crystal; case; theory; remark; result
a-GaZnO (Ga:Zn = 2:1); "O atom (bonded to 3 Ga; to 2 Ga and 1 Zn without the defect; 1.49 Å from the defect) at an O vacancy (charge +2; the missing O was bonded to 3 Ga; nearest metals Ga at 1.7 Å, Ga at 1.9 Å, Ga at 2.5 Å, Ga at 3.3 Å and Zn at 3.3 Å)"; DFT-r2SCAN; "such values missed their lab check; a learned potential made the glass; includes a lasting rearrangement of the glass"; "quadrupole coupling C_Q of ¹⁷O 6.30 MHz; field-gradient asymmetry η 0.37"
a-InZnO (In:Zn = 1:2); "O atom (bonded to 4 In; 3.43 Å from the defect) at an O vacancy holding two H (charge 0; as two H on metals; the missing O was bonded to 2 In and 2 Zn; nearest metals Zn at 1.9 Å, In at 2.4 Å, Zn at 2.6 Å, In at 2.8 Å and Zn at 3.0 Å)"; LAK on r2SCAN geometries; "such values missed their lab check; a learned potential made the glass"; quadrupole coupling C_Q of ¹⁷O 1.95 MHz
a-GaZnO (Ga:Zn = 1:1); "O atom (bonded to 1 Ga and 2 Zn; 3.34 Å from the defect) (the lower in coupling of 2 such) at an O vacancy (charge 0; the missing O was bonded to 1 Ga and 3 Zn; nearest metals Zn at 1.5 Å, Zn at 1.6 Å, Zn at 1.9 Å, Ga at 1.9 Å and Zn at 3.7 Å)"; HSE06 on r2SCAN geometries; "such values missed their lab check; a learned potential made the glass"; quadrupole coupling C_Q of ¹⁷O 5.32 MHz
a-InZnO (In:Zn = 5:1); "O atom (bonded to 4 In; 3.11 Å from the defect) at interstitial H (charge +1; as a hydroxyl; nearest metals In at 2.6 Å, In at 2.7 Å, In at 2.8 Å, In at 2.9 Å and In at 3.1 Å)"; HSE06 on r2SCAN geometries; "such values missed their lab check; a learned potential made the glass"; quadrupole coupling C_Q of ¹⁷O 1.21 MHz
a-InGaO (In:Ga = 2:1); "O atom (bonded to 2 In and 1 Ga; to 4 In without the defect; 3.55 Å from the defect) at interstitial H (charge -1; as a hydroxyl; nearest metals In at 2.4 Å, In at 2.5 Å, In at 2.5 Å, In at 2.6 Å and Ga at 3.0 Å)"; HSE06 on r2SCAN geometries; "such values missed their lab check; a learned potential made the glass; metals trap two of the electrons, and in HSE06 such forms are almost never as stable as charge +1; includes a lasting rearrangement of the glass"; quadrupole coupling C_Q of ¹⁷O 4.58 MHz
amorphous In-Ga-Zn-O (In:Ga:Zn = 1:3:6); "O atom (bonded to 1 Ga and 2 Zn; to 2 Ga and 1 Zn without the defect; 1.93 Å from the defect) at an O vacancy (charge +2; the missing O was bonded to 1 Ga and 3 Zn; nearest metals Zn at 2.2 Å, Ga at 2.3 Å, Zn at 2.5 Å, Zn at 2.6 Å and Ga at 3.1 Å)"; HSE06 on r2SCAN geometries; "such values missed their lab check; a learned potential made the glass; includes a lasting rearrangement of the glass"; quadrupole coupling C_Q of ¹⁷O -5.05 MHz
amorphous In-Zn oxide (In:Zn = 1:3); "O atom (bonded to 1 In and 3 Zn; 3.13 Å from the defect) at an O vacancy (charge 0; the missing O was bonded to 1 In and 3 Zn; nearest metals Zn at 1.5 Å, Zn at 1.5 Å, In at 2.1 Å, Zn at 2.5 Å and Zn at 3.0 Å)"; HSE06 on r2SCAN geometries; "such values missed their lab check; a learned potential made the glass; it may ionize in a larger cell"; quadrupole coupling C_Q of ¹⁷O 2.30 MHz
a-InGaO (In:Ga = 1:1); O atom (bonded to 2 In and 1 Ga at 1.85 to 2.16 Å), quenched, defect-free, sample ID 7; r2SCAN with semicore states; "such values missed their lab check; a learned potential made the glass"; quadrupole coupling C_Q of ¹⁷O 5.71 MHz
a-InGaO (In:Ga = 1:5); O atom (bonded to 1 In and 2 Ga at 1.84 to 2.08 Å), quenched, defect-free, sample ID 3; r2SCAN with semicore states; "such values missed their lab check; a learned potential made the glass"; quadrupole coupling C_Q of ¹⁷O 4.48 MHz
amorphous In-Ga-Zn-O (In:Ga:Zn = 10:1:1); "O atom (bonded to 4 In; 3.74 Å from the defect) at interstitial H (charge -1; as H on metal; nearest metals In at 1.7 Å, Zn at 2.2 Å, Ga at 3.0 Å, In at 3.1 Å and In at 3.5 Å)"; LAK on r2SCAN geometries; "such values missed their lab check; a learned potential made the glass; usually not the lowest form at this charge; includes a lasting rearrangement of the glass"; quadrupole coupling C_Q of ¹⁷O 2.03 MHz
amorphous In-Ga-Zn-O (In:Ga:Zn = 1:1:2); "O atom (bonded to 2 Ga and 1 Zn; 2.85 Å from the defect) at interstitial H (charge +1; as a hydroxyl; nearest metals Ga at 2.5 Å, In at 2.6 Å, In at 2.7 Å, Ga at 2.9 Å and Zn at 3.0 Å)"; LAK on r2SCAN geometries; "such values missed their lab check; a learned potential made the glass"; quadrupole coupling C_Q of ¹⁷O 3.72 MHz
a-GaZnO (Ga:Zn = 5:1); O atom (bonded to 4 Ga at 1.89 to 2.04 Å), quenched, defect-free, sample ID 8; LAK on r2SCAN geometries; "such values missed their lab check; a learned potential made the glass"; quadrupole coupling C_Q of ¹⁷O 1.58 MHz